Task: estimate the r²SCAN+rVV10 result for GeBi2Te4 (R-3m) (R-3m order with 20% unlike pairs).
Answer: energy measured from that of the R-3m ordering with an unlike-pair fraction of 40% 14.69 meV per atom